According to EAM (force field), CoNi4Cu3 (space group P2/m) (under biaxial strain of +1% in the (001) plane) has an E(ε) − E(0) of 2.323 meV atom⁻¹ and a mean biaxial stress (tension positive) of 3.171 GPa. At the vdW-DF-cx level, SrFe2O4 (space group Imma) shows a net magnetization of 0.0 μB/atom. At the HSE level, InSbF6 (space group C2/m) (+3% uniaxial strain parallel to [100]) shows a calculated minimum vertical band gap of 4.757 eV, a harmonic mean of the directional hole effective masses of 0.976 mₑ, an E(ε) − E(0) of -0.017 meV atom⁻¹ and a σ (uniaxial, tension positive) of 0.784 GPa. At the PET-OMat-S (machine-learned potential) level, Ta2W3Co4 (space group P-3m1) (remark: without LO-TO splitting) shows an ω_max(Γ) of 196 cm⁻¹.